Calculated properties

At the HSE06 level, Cs₃TmSb₂ (Ibam) (remark: 4f levels left out) shows a calculated E_gap of 1.27 eV.
At the r2SCAN level, Cu₂TiO₄ (P1) shows a mean atomic volume of 10.2 Å3/atom.